{"formula": "Ge2BiSb3Te8", "sg": "Pm", "case": "two-dimensional (2D) nanosheet, thickness 1 layer", "xc": "DFT (LDA)", "remark": "doubtful", "EA [eV]": 5.10}
{"formula": "Ti3Sn", "sg": "Pm-3m", "xc": "PET-OMAD-S (machine-learned potential)", "cell volume per atom [Å^3/atom]": 17.4}